First-principles data

| Formula | Space group | Theory | Result |
|---|---|---|---|
| Hf6CoSb2 | P-62m | DFT-r2SCAN | minimum Hf–Co interatomic distance 2.56 angstrom; minimum Hf–Sb interatomic distance 2.96 angstrom |
| triclinic Au3 Sb2 Te2 | P-1 | r²SCAN+rVV10 | elastic tensor component C44 27.0 GPa; elastic tensor component C55 14.9 GPa; elastic tensor component C66 26.4 GPa; elastic tensor component C14 -9.9 GPa; elastic tensor component C15 -7.2 GPa; elastic tensor component C16 9.7 GPa |
| trigonal Cl2 Cu3 H6 Mg1 O6 | P-3m1 | r²SCAN+rVV10 | electron effective mass in the ab plane 3.4 m_e; c-axis electron effective mass 46 m_e |
| trigonal K1 Na1 P2 Zn2 | P-3m1 | DFT-r2SCAN | calculated band gap E_g 1.48 eV |
| orthorhombic Ba1 Mg1 S2 | Pnma | r²SCAN+rVV10 | formation enthalpy -2.05 eV atom⁻¹ |
| monoclinic As4 Ni4 Zr3 | Pm | DFT-r2SCAN | number of electrons in occupied 4p states per As atom 3.8; occupied As 4p band center relative to the Fermi level -4.38 eV |
| tetragonal Au1 Ba2 In1 | P4/mmm | DFT-r2SCAN | L* value 78; colour parameter a* -2; color parameter b* 3; C* (CIELAB color) 4 |
| monoclinic C6H12O4S | P2_1 | r²SCAN+rVV10 | number of electrons in occupied 3p states per S atom 4.0; centre of gravity of the occupied S 3p states with respect to the top of the valence band -2.24 eV |